Computed values

DFT-PBEsol run on TiNbSi2 (Cmmm) (remark: without LO-TO splitting) finished: highest-frequency Γ mode without LO–TO splitting = 382 1/cm
MACE-MPA-0 (machine-learned potential) run on GaAl2AsSb2 (Imm2) (remark: without LO-TO splitting) finished: highest-frequency Γ mode without LO–TO splitting = 316 1/cm
PET-OMat-S (machine-learned potential) run on Ni2Ag3 (C2/m) (remark: without LO-TO splitting) finished: highest-frequency Γ mode without LO–TO splitting = 236 1/cm
SevenNet-l3i5+D3(BJ) (machine-learned potential) run on MgCdZnO3 (P21/m, monoclinic) (remark: without LO-TO splitting) finished: highest-frequency Γ mode without LO–TO splitting = 528 1/cm
SevenNet-0 (machine-learned potential) run on Hf2TiC3 (Immm) (remark: without LO-TO splitting) finished: highest-frequency Γ mode without LO–TO splitting = 615 1/cm
MACE-MPA-0+D3(BJ) (machine-learned potential) run on Ti2Sn3S10 (C2/m, monoclinic) (remark: without LO-TO splitting) finished: highest-frequency Γ mode without LO–TO splitting = 347 1/cm
PET-OMat-S (machine-learned potential) run on PbSiGe2 (R3m, rhombohedral) (remark: without LO-TO splitting) finished: highest-frequency Γ mode without LO–TO splitting = 347 1/cm
SevenNet-l3i5 (machine-learned potential) run on BaCuNiAs2 (I-4m2, tetragonal) (remark: without LO-TO splitting) finished: highest-frequency Γ mode without LO–TO splitting = 205 1/cm